First-principles data

TiN(100) (clean surface), reaction MoCl5 → MoCl4* + Cl* at a full inhibitor layer of phenylphosphonic acid (bound by PhPO3H2 → PC6H6O3* + ½ H2; 4.5 per nm²), less one molecule per cell,, surface cell area 1.78 nm², p = 10 Pa / transition-state theory on optB88-vdW//r2SCAN+rVV10 (remark: not checked against measurements; a product has no bond to the surface, and might desorb; each molecule is taken to wait as the bound ion; from a constrained structure, not a true saddle; the adsorbed precursor is ionized, so this holds only at about one per cell; the product can fall back, so it assumes a further step that takes 1 s; the top may be a constrained point on the way into the layer; with estimated vibrations) / log10(net TOF / s⁻¹) at 250 °C, without competing reactions 1.0 / log10(net TOF / s⁻¹) at 400 °C, without competing reactions 0.3 / log10(net TOF / s⁻¹) at 550 °C, without competing reactions -1.7
bare tungsten(110), reaction C3H7O* → C3H6O + H* at a full inhibitor layer of isopropanol (bound by iPrOH → C3H7O* + ½ H2; 4.0 per nm²), 1.48 nm² periodic slab model / optB88-vdW//r2SCAN+rVV10 (remark: r2SCAN+rVV10 missed its lab check on layers' densities and losses) / activation energy 1.05 eV / energy of reaction to the adsorbed products 0.39 eV / ΔE_rxn to the separated products 1.71 eV / gaseous product desorption energy 1.32 eV
amorphous HfO2 slab with a coverage of 6.7 OH nm⁻², holding the O-Ru(PhEt)(Et-chd·H)* complex from addition of Ru(PhEt)(Et-chd) to O-H*, reaction Ru(PhEt)(Et-chd·H)* + H2 → RuH(PhEt)* + Et-chd·H2, surface cell area 1.19 nm², p = 10 Pa / transition-state theory on r2SCAN+rVV10 (remark: not checked against measurements; a lower path may exist; one patch of a glass that a learned potential made; the precursor's own reaction is doubtful; the saddle may be that of another motion) / Ea(from adsorbed state, 250 °C) in the Arrhenius rate law 1.07 eV / log10 of the forward prefactor in s⁻¹ at 250 °C, with the adsorbed state as the initial state 11.9 / log10 of the rate constant from the adsorbed state in s⁻¹ at 250 °C 1.6 / log10 of the rate constant of the reverse reaction in s⁻¹ at 250 °C 12.3 / log10 of the reaction probability per impingement at T = 250 °C -11.3
bare copper(110), MoCl5 adsorbed on a full inhibitor layer of aniline (bound by aniline → C6H6N* + ½ H2; 3.7 per nm²), surface cell area 1.08 nm², p = 10 Pa / transition-state theory on r2SCAN+rVV10 (remark: not checked against measurements; each molecule is taken to wait as the bound ion; it binds more strongly between the inhibitors; the adsorbed precursor is ionized, so this holds only at about one per cell; with estimated vibrations) / log10(equilibrium coverage) of the molecularly adsorbed species at 400 °C, as a fraction of sites and with reactions neglected -2.2
amorphous SiO2 with 4.1 OH per nm², reaction [C8H18O3P]* + Mo(CO)6 → [C8H18O3P]Mo(CO)5* + CO at a full inhibitor layer of octylphosphonic acid (bound by OctPO3H2 + OH* → PC8H18O3* + H2O; 4.1 per nm²), less one molecule per cell,, 1.45 nm² cell, gas at 10 Pa / transition-state theory on r2SCAN+rVV10 (remark: not checked against measurements; an unconfirmed saddle; one patch of a glass that a learned potential made; the reference layer relaxed to a lower form; the slab has a lower form; with estimated vibrations) / Ea(from adsorbed state, 250 °C) in the Arrhenius rate law 1.84 eV / log10 of the forward prefactor in s⁻¹ at 250 °C, with the adsorbed state as the initial state 12.1 / log10 of the rate constant from the adsorbed state in s⁻¹ at 250 °C -5.7 / log10 of the rate constant of the reverse reaction in s⁻¹ at 250 °C 9.4 / log10 of the reaction probability per impingement at T = 250 °C -18.6
bare ruthenium(0001), reaction [C4H9S]* + Ta(NtBu)(NMe2)3 → NMe2* + [C4H9S]Ta(NtBu)(NMe2)2 (Ta(NtBu)(NMe2)3 = (tert-butylimido)tris(dimethylamido)tantalum) at a full inhibitor layer of butanethiol (bound by BuSH → C4H9S* + ½ H2; 5.7 per nm²), 1.57 nm² periodic slab model / optB88-vdW//r2SCAN+rVV10 (remark: not checked against measurements; a surface atom is drawn up, over an unknown barrier; from a constrained structure, not a true saddle) / apparent barrier (transition state vs. separated reactants) 7.82 eV / activation barrier from the adsorbed state 8.80 eV